| Crystal | Space group | Case | Method | Computed height of the onset of absorption above the band gap with spin-orbit coupling [eV] | Refractive index at 589 nm with spin-orbit coupling | Birefringence at 589 nm with spin-orbit coupling |
|---|---|---|---|---|---|---|
| Sr$_{2}$Sb$_{2}$O$_{2}$Se$_{3}$ | C2/c, #15 | gap: HSE06, wavelength: 589, thickness: 500 | an independent-particle absorption spectrum with spin-orbit coupling (r2SCAN, with HSE06's shift) | 0.06 | 4.02 | 2.411 |
| InTe | P63/mmc | gap: HSE06, wavelength: 589, thickness: 500 | an independent-particle absorption spectrum with spin-orbit coupling (r2SCAN, with HSE06's shift) | 0.20 | 3.57 | 0.120 |